{"formula": "Bi2NiTcO6", "sg": "P21/c", "xc": "r²SCAN+U", "magnitude of CQ(Ni) [MHz]": 4.85, "highest NQR transition frequency for Ni [MHz]": 2.48, "electric field gradient Vzz at Tc [×10²¹ V/m²]": 1.59, "EFG asymmetry parameter η at the Tc site": 0.52, "magnitude of CQ(Tc) [MHz]": 4.97, "highest NQR transition frequency for Tc [MHz]": 0.809}